First-principles data

formula  symmetry  system  functional  remark  result  experiment
SiZr  -  (010) film, thickness ~10 Å, Pt replacing the outermost Zr atoms  SCAN  -  work function 5.18 eV  -
L11 PtCu  R-3m  (11-20) surface, 9.6 Å film  PET-OMAD-S (machine-learned potential)  -  surface energy 2.13 J/m²  -
Al6TeSe3S2  -  sheet  HSE06@PBE  doubtful  ionization potential 6.39 eV  -
h-GaTe  -  sheet, 1-layer  DFT (LDA)  -  electron affinity 4.07 eV  -
B20 CoSi  -  neutral cobalt-site vacancy (V<sub>Co</sub>), Co-rich environment, 32 atoms per supercell  WC  doubtful: it includes the strain energy of another functional's geometry  defect formation energy 1.49 eV  -
PdSi<sub>2</sub>Ti(100) surface  Pmn2<sub>1</sub>  t<sub>film</sub> = 7.8 Å  vdW-DF  -  work function 4.44 eV  -
SeSnTi  P3m1  chlorine-for-selenium substitution (Cl<sub>Se</sub>), 1/9 substitution  DFT-PBEsol  -  lattice constant a 3.328 Å; lattice constant c 6.348 Å; mean distance from the doped site to its 3 nearest neighbours 2.391 Å; change in volume per atom -0.122 %  -
MgO(110) surface  -  t<sub>film</sub> = 13.4 Å  PBE0@PBE  -  ionization potential 6.37 eV  MgO (Fm-3m): ionisation energy = 6.7 eV (MIES)
C<sub>3</sub>HfTa<sub>2</sub>  P2/m  neutral carbon-site vacancy (V<sub>C</sub>) (site 3 of 4), 24-atom supercell  DFT-PBEsol  -  mean outward shift of the defect site's first shell of neighbours 0.047 Å; largest shift of a host atom 0.083 Å  -
marcasite-type As<sub>2</sub>Ru(100) surface  -  t<sub>film</sub> = 5.4 Å  DFT (LDA)  doubtful: it includes the strain energy of another functional's geometry  surface energy 2.41 J/m²  -
Zn4SSeTe2  Cm  (010) surface, 10.4 Å film  HSE06@PBE  -  ionization potential 6.05 eV  -
Mg<sub>3</sub>Se<sub>4</sub>Zn  P-43m  -  rev-vdW-DF2  -  energy of formation -1.07 eV per atom  -